1. F-adsorbed cubic TaN(100) (θ = 5.2 F/nm², initially adsorbate-free surface), lateral cell area of 0.77 nm²: r2SCAN+rVV10 (remark: from a provisional projection; r2SCAN+rVV10's magnetism here may be an artefact; the starting surface has a lower form) mean ICOHP for F-Ta pairs where the added F binds to 1 Ta -6.81 eV, ⟨ICOBI⟩(F–Ta), added F, CN_Ta = 1 0.76
2. OH-terminated amorphous Ta2O5 (restructured, HF uptake of 4.7 molecules nm⁻²), lateral cell area of 1.27 nm²: r2SCAN+rVV10 (remark: a rebuilt layer, which a real surface needn't reach; from a provisional projection; one patch of a glass that a learned potential made) mean ICOHP for F-Ta pairs where the added F binds to 1 Ta -5.98 eV, ⟨ICOBI⟩(F–Ta), added F, CN_Ta = 1 0.67